First-principles data

r2SCAN+U+rVV10 run on monoclinic FeO in C2/c, monoclinic finished: bulk modulus = 169 GPa; vs measured: FeO (wüstite, Fm-3m): bulk modulus = 154 GPa (isothermal, high-pressure XRD)
r²SCAN run on Hf2TcGa2 in P4/mbm, (221) surface finished: work function = 4.3 eV
r2SCAN0 run on monoclinic Y8Si6BPO28 in Cm, monoclinic, without spin polarization finished: density = 4.10 g/cm³
r²SCAN run on hexagonal ordered ScSb0.5P0.5 in P6_3/mmc, hexagonal finished: volume = 22 Å³ per atom
HSE06 run on InAl2N3 in Cmc21 finished: calculated band gap = 3.5 eV
HSE06 run on monoclinic Mg15BeNb32O96 in C2, monoclinic finished: calculated band gap with spin-orbit coupling = 5.14 eV
r²SCAN run on orthorhombic VAlB in Cmcm, orthorhombic finished: calculated band gap = 0.0 eV
HSE06 run on monoclinic Hf8Te7Se32S in C2/m, monoclinic finished: calculated band gap = 0.9 eV
BEEF-vdW, on RPBE's structures run on cubic Cu3AsTe4 in P-43m, cubic, (111) facet finished: adsorption energy of H by BEEF-vdW = 0.19 eV, adsorption energy of CO by BEEF-vdW = -0.59 eV, adsorption energy of H less that of CO by BEEF-vdW = 0.78 eV
r²SCAN run on orthorhombic Ti5WRe6 in Immm, orthorhombic finished: volume = 15 Å³ per atom
DD-r2SCANH with spin-orbit coupling run on orthorhombic Cs2AgNbS4 in Fddd, orthorhombic finished: excess of the least direct gap over the band gap by DD-r2SCANH = 0.09 eV
r2SCAN+U run on Fe2Ge3O8 in C2/m, (100) surface, on: cation finished: adsorption energy of O on a metal or metalloid ion = 2.50 eV
r²SCAN run on tetragonal CuIn2PS2 in I-4m2, tetragonal (remark: no self-trapped carrier was found) finished: hole self-trapping energy = 0.00 eV
r²SCAN run on triclinic Ba8Sr7TcO2(O2)15 in P1, triclinic finished: formation energy = -2.0 eV per atom
r2SCAN+rVV10 run on La2InTe in Cmcm, neutral Te vacancy finished: change of the net moment by a vacancy = 0.00 μB
the study of a defect (r2SCAN+rVV10, against HSE06's band edges) run on Hg2CdTe3 in Cc, interstitial N finished: defect's formation energy in mid-gap, under the growth that favours it = 4.52 eV, interstitial's formation energy in mid-gap, from its element = 3.49 eV
HSE06 run on rhombohedral CaSn(BO3)2 in R-3, rhombohedral finished: calculated least direct gap = 6.24 eV, calculated band gap with spin-orbit coupling = 5.88 eV
r2SCAN+rVV10 run on trigonal Co2Ga2Ge in P-3m1, trigonal, (10-10) facet, without spin polarization finished: work function = 4.7 eV
r2SCAN+rVV10 run on rhombohedral ordered ZnTe0.5Se0.5 in R3m, rhombohedral finished: formation energy = -0.7 eV per atom
r²SCAN run on orthorhombic Y2NiInSn5 in Amm2, orthorhombic finished: formation energy = -0.5 eV per atom
r²SCAN run on brownmillerite-type Ca2Al2O5, (011) facet (remark: may be polar) finished: surface energy = 1.7 J/m²
DD-r2SCANH with spin-orbit coupling run on monoclinic La3B2N5 in P2_1/c, monoclinic finished: calculated band gap = 2.3 eV
r²SCAN run on cubic LaAlO3 in Pm-3m finished: shear modulus = 144 GPa, Young's modulus = 352 GPa
r²SCAN run on orthorhombic LiGe2P3 in Cmc2_1, orthorhombic finished: formation energy = -0.2 eV per atom